First-principles data

Q: What does HISS give for a Ga vacancy near the interface of an Al2O3 layer on an In0.5Ga0.5As(110) substrate (1.0 Å into the In0.5Ga0.5As from interface 1, the upper (110) face of In0.5Ga0.5As against Al2O3, site bonded to 3 As + 1 O) (remark: one site in one model; one charge is only metastable; includes a wider rearrangement of the stack; not converged with the cell's size; the same calculation in HSE06 missed its lab check)?
A: The transition level above valence band of In0.5Ga0.5As (-1/-3) is 1.14 eV.

Q: What does HSE06 give for an In vacancy near the interface of pseudomorphic In0.5Ga0.5As on InP(001) (0.8 Å into the InP from interface 1, at a site bonded to 2 As + 2 P) (remark: one site in one model; one charge is only metastable; the defect moves or rebonds away from this site; a broken-symmetry spin state; this method missed its lab check)?
A: The transition level above valence band of In0.5Ga0.5As (0/-1) is 0.58 eV, the transition level below conduction band of In0.5Ga0.5As (0/-1) is -0.07 eV, the transition level above valence band of InP (0/-1) is 1.05 eV and the transition level below conduction band of InP (0/-1) is 0.27 eV.